{"formula": "reaction CoCp(CO)2* → CoCp(CO)* + CO* on Si-terminated CoSi2(111) precovered with 3.4 (Cp) per nm²", "case": "supercell area of 1.49 nm²", "xc": "rev-vdW-DF2", "remark": "the barrier may be far too high, as the path may not begin at the reactant's lowest pose; the layer rearranges into a higher form than its reference, and a lower one may exist; the search may have missed a lower arrangement of the layer", "Co-C separation at the saddle point for the dissociating bond [angstrom]": 2.65, "transition-state imaginary-mode wavenumber with immobile slab atoms, sign dropped [cm-1]": 242, "net Bader charge on the adsorbate in the activated complex [e]": -1.06, "ΔE_ZPE‡ for the forward reaction [eV]": -0.06}
{"formula": "Co(CO)3(NO)_ads → Co(CO)2(NO)_ads + CO_ads on the Co/Si-terminated (100) face of CoSi (areal density of preadsorbed Si = 13.7 nm⁻²)", "case": "supercell area of 1.17 nm²", "xc": "rev-vdW-DF2", "Co-C separation at the saddle point for the dissociating bond [angstrom]": 2.51, "transition-state imaginary-mode wavenumber with immobile slab atoms, sign dropped [cm-1]": 147, "net Bader charge on the adsorbate in the activated complex [e]": -1.89, "ΔE_ZPE‡ for the forward reaction [eV]": -0.05}